First-principles data

| compound | space group | system | theory | result |
|---|---|---|---|---|
| Zr₅Sn₃C | P6₃/mcm | - | DFT (PBEsol) | bulk modulus 124 GPa |
| Ti₂VC₂ | C2/m | (010) surface | DFT (r2SCAN) | work function 3.98 eV |